[r2SCAN] InGaZnO4 in the amorphous phase, O atom (bonded to 1 In and 2 Ga; 2.78 Å from the defect) at an O vacancy holding one H (charge +1; as H on metal; the missing O was bonded to 2 Ga and 1 Zn; nearest metals Ga at 1.8 Å, Zn at 1.8 Å, Ga at 2.9 Å, Zn at 3.8 Å and Ga at 3.9 Å) (remark: not checked against measurements; a learned potential made the glass; without the cell's charged background, about 0.2 eV higher per unit of positive charge; with the core hole its sign may differ): O 1s BE shift (initial state only) vs. mean O BE of the defect-free film = 0.35 eV, initial-state O 1s core-level shift (CLS) from the same atom's binding energy in the pristine structure = 0.04 eV